Calculated properties

2H-WSe2 (space group P63/mmc) was studied in GFN1-xTB (tight binding), where its lowest optical phonon at the zone centre (negative if imaginary) equals 23.72 cm⁻¹.
ScCdInO₄ (space group R3m) (pressurized to 10 GPa) was studied in DFT (PBEsol), where its lowest optical phonon at the zone centre (negative if imaginary) equals 45.61 cm⁻¹, its mean electronic relative permittivity equals 4.841 and its long-wavelength refractive index (mean over directions) equals 2.200.
ZrTiO4 (space group P-4m2) (at 3 GPa) was studied in rigid-ion Morse (force field), where its lowest optical phonon at the zone centre (negative if imaginary) equals -163.0 cm⁻¹.
Within GFN1-xTB (tight binding), ordered In₀.₈Al₀.₂P (space group R3m) is found to have a lowest optical phonon at the zone centre (negative if imaginary) of 34.85 cm⁻¹.
Tl₃Cu₅O₄ (space group C2) was studied in MACE-MPA-0 (machine-learned potential), where its lowest optical phonon at the zone centre (negative if imaginary) equals 21.51 cm⁻¹.
Within GFN1-xTB (tight binding), W2MoReS8 (space group Pmm2) (remark: doubtful: it relaxed to a cell whose proportions differ from the given one's by over 8%) is found to have a lowest optical phonon at the zone centre (negative if imaginary) of 20.24 cm⁻¹.
Within DFT (PBE), CdPbS₂ (space group P3m1) (using the CdHgS₂ cell parameters) is found to have a lowest optical phonon at the zone centre (negative if imaginary) of -30.81 cm⁻¹.
Within RPBE, ZrO2 (space group P42/nmc) (-2.4% uniaxial strain along [001]) is found to have a lowest optical phonon at the zone centre (negative if imaginary) of 47.47 cm⁻¹.